DFT results

perovskite KMgF<sub>3</sub>, point defect Na<sub>K</sub>, 1 in 7 by DFT-r2SCAN → substitutional energy 0.57 eV
monoclinic ZnWO<sub>4</sub>, point defect P<sub>O</sub> (2-fold site), 1 in 16 by DFT-PBEsol → substitutional energy 5.91 eV
Zr<sub>2</sub>CS MAX phase, point defect P<sub>C</sub>, 1 in 8 by DFT-PBEsol → substitutional energy 0.23 eV
CdZn<sub>3</sub>O<sub>4</sub> (space group No. 160), point defect Al<sub>Zn</sub> (site 2 of 3), 1 in 12 by DFT-PBEsol (remark: doubtful: it includes the strain energy of another functional's geometry) → substitutional energy -3.31 eV
GaB<sub>2</sub>P<sub>3</sub> (space group No. 119), point defect Ge<sub>P</sub> (next to 2 B), 1 in 15 by DFT-r2SCAN (remark: doubtful: it includes the strain energy of another functional's geometry) → substitutional energy 1.32 eV
Li<sub>4</sub>SiO<sub>4</sub> (space group No. 2), point defect N<sub>O</sub> (site 2 of 4), 1 in 16 by DFT-r2SCAN (remark: doubtful: it includes the strain energy of another functional's geometry) → substitutional energy 5.63 eV
hexagonal ZnIn<sub>2</sub>S<sub>4</sub> (space group No. 186), point defect Cu<sub>Zn</sub>, 1 in 6 by r²SCAN+D3(BJ) → substitutional energy 1.97 eV
rutile ZnF<sub>2</sub>, point defect Al<sub>Zn</sub>, 1 in 8 by DFT-PBEsol (remark: doubtful: it includes the strain energy of another functional's geometry) → substitutional energy -2.24 eV
Sn<sub>2</sub>GeSi (space group No. 156), point defect P<sub>Si</sub> (next to 4 Sn), 1 in 8 by DFT-r2SCAN → substitutional energy 0.22 eV
YF3 (space group Pm-3m), Sn substituting for Y, 1 in 8 by vdW-DF2 (remark: doubtful: it includes the strain energy of another functional's geometry) → substitutional energy 8.78 eV
Li4Ag2PbBi (space group R3m), Al substituting for Li (next to 4 Ag and 4 Li), 1 in 16 by DFT-PBEsol (remark: doubtful) → substitutional energy 1.06 eV
A-type Lu<sub>2</sub>O<sub>3</sub> (space group No. 164), point defect Sc<sub>Lu</sub>, under -1.5% of biaxial strain in the (0001) plane, 1 in 12 by PET-OMat-S (machine-learned potential) → substitutional energy 0.46 eV